r²SCAN predicts that FeRuZr$_{2}$ (Fm$\bar{3}$m) has an enthalpy of formation of -0.36 eV per atom.